TiZr2Al (R-3m), uniaxially strained by -1.6% along [11-20]
functional: PBE
mean ε_trans: 0.721 %